Simulation summary

Within HSE06 hybrid DFT, the KHfO3(010) surface (#15) (t_film = 11.4 Å) (remark: doubtful: it includes the strain energy of another functional's geometry) is found to have a γ_surf of 1.33 J/m2.

the CoNiAs(010) surface (#62) (t_film = 3.5 Å) was studied in r2SCAN meta-GGA, where its γ_surf equals 1.36 J/m2.

Co_Hf (4-fold site) in Hf3Ge2 (#127) (substituted fraction x = 1/18) was studied in r2SCAN meta-GGA, where its unit cell dimension a equals 7.052 Å, its lattice parameter c equals 3.719 Å, its doped-site bond distance d_avg, averaged over the 4 nearest neighbours equals 2.755 Å and its change in cell volume per atom equals -1.377 %.

Be12W (#139) was studied in DFT (PBEsol), where its mean density of states in a window of roughly ±0.4 eV centred on EF equals 0.147 states/eV per atom.

Sb_Si in Mg2YSi2 (#10) (substituted fraction x = 1/12) was studied in DFT (PBEsol), where its mean density of states in a window of roughly ±0.4 eV centred on EF equals 0.359 states/eV per atom.

Within PBE0, NaYO2 (#15) is found to have a calculated widest DOS gap near the Fermi level EF of 6.706 eV and a calculated E_gap (HOMO-LUMO) of 6.706 eV.

Within DFT (PBEsol), the Ca2AsH(100) surface (#129) (t_film = 6.5 Å) is found to have a γ_surf of 0.74 J/m2.

GdNi3PdIn (#160) was studied in DFT (PBEsol), where its mean density of states in a window of roughly ±0.4 eV centred on EF equals 0.739 states/eV per atom, its electron spin polarization in an energy window around EF equals 0.80 % and its largest local spin magnetic moment μ_spin equals 6.959 Bohr magnetons.

The (101) surface of PtAl4Ge (P4/mmm) (3.4 Å film) was studied in MS1, where its mean density of states in a window of roughly ±0.2 eV centred on EF equals 0.270 states/eV per atom.

Within r2SCAN+SOC, the Ru2AuAl3(110) surface (#123) (t_film = 4.3 Å) is found to have a work function of 4.74 eV.

Within HISS, neutral B_i in Ta4Co3 (#191) (28-atom supercell) is found to have a mean density of states in a window of roughly ±0.4 eV centred on EF of 0.456 states/eV per atom.

Within HSE06 hybrid DFT, the InNiGe(110) surface (#216) (t_film = 8.4 Å) is found to have a calculated band gap of 0.00 eV.

A neutral Ta vacancy in Ta2BP (P63/mmc) (32-atom cell, from the pure elements) was studied in r2SCAN meta-GGA, where its formation energy E_f equals 5.84 eV.

ordered Zr0.5Ti0.5TaN2 (#25) was studied in DFT-LDA, where its mean density of states in a window of roughly ±0.4 eV centred on EF equals 0.373 states/eV per atom.

the Ru4Ni3(001) surface (#12) (t_film = 22.8 Å) was studied in r2SCAN+rVV10, where its work function equals 4.78 eV.

Within r2SCAN+D3(BJ)-ATM, Y6In2N (#225) is found to have a mean density of states in a window of roughly ±0.2 eV centred on EF of 0.800 states/eV per atom.

Within AM05, neutral He_i in CaPdAs2 (#11) (32-atom supercell) is found to have a mean density of states in a window of roughly ±0.4 eV centred on EF of 0.351 states/eV per atom.

A neutral Rh-on-Ca antisite in Ca2Rh3AlSi4 (P-4m2) (30-atom cell, from the pure elements) was studied in WC (remark: doubtful: it includes the strain energy of another functional's geometry), where its formation energy E_f equals 2.20 eV.

Within DFT-LDA, the (110) surface of Zr3Au (P4/mmm) (11.3 Å film) is found to have a mean density of states in a window of roughly ±0.2 eV centred on EF of 1.279 states/eV per atom.

Within r2SCAN meta-GGA, neutral Hf_Zn in HfWZn4 (#216) (24-atom supercell) is found to have a mean density of states in a window of roughly ±0.4 eV centred on EF of 0.536 states/eV per atom.

InRhO3 perovskite was studied in r2SCAN meta-GGA, where its formation energy equals -1.33 eV per atom.

Within SevenNet-0 (machine-learned potential), ordered SrNiSn0.5Si1.5 (#8) is found to have a polycrystalline shear wave velocity of 1.959 km s⁻¹ and a ΘD (elastic) of 242.1 K.

Sb substituting for Te in Li2BaSiTe4 (I-42m) (1 in 16) was studied in HSE06 hybrid DFT (remark: doubtful), where its calculated widest DOS gap near the Fermi level EF equals 0.766 eV.

Within r2SCAN meta-GGA, Zn_Ga in LaAu5Ga2Sn (#123) (substituted fraction x = 1/8) is found to have an energy of substitution of 0.25 eV.

ordered Sr0.5Ca0.5Ag2GeS4 (#16) was studied in r2SCAN meta-GGA, where its formation energy equals -0.86 eV per atom.

Neutral Va_N (site 1 of 3) in Ga2AlN3 (#115) (48-atom supercell) was studied in DFT (PBEsol) (remark: doubtful: the moment doesn't fit the electron count, so bands are partly filled on this k-mesh), where its M_tot per cell equals 0.852 Bohr magnetons and its largest local spin magnetic moment μ_spin equals 0.039 Bohr magnetons.

Within PET-OMat-S (machine-learned potential), MgCd3Zn2Te4S2 (Cm) is found to have a formation energy of -0.59 eV per atom.

the ordered ZnS0.2Te0.8(100) surface (#44) (t_film = 4.2 Å) was studied in HSE06 hybrid DFT, where its ionisation energy equals 6.11 eV.

Neutral As_Co in Sc5Co2As (#69) (32-atom supercell) was studied in OFR2, where its mean density of states in a window of roughly ±0.4 eV centred on EF equals 0.916 states/eV per atom.

Within HSE06+D3(BJ), Mg substituting for Te in hexagonal GaTe (P63/mmc) (1 in 16) (remark: doubtful: it includes the strain energy of another functional's geometry) is found to have an energy of substitution of 2.47 eV.

Neutral Y_i in Y8InSn5 (#82) (relative to the pure elements, supercell of 28 atoms) was studied in optB86b-vdW (remark: doubtful: it includes the strain energy of another functional's geometry), where its formation energy E_f equals 2.15 eV.

Neutral Va_Pd (site 1 of 3) in Pd5Al6 (#12) (33-atom host supercell, Al-rich regime) was studied in HSE06 hybrid DFT (remark: doubtful: it includes the strain energy of another functional's geometry), where its formation energy E_f equals 0.42 eV.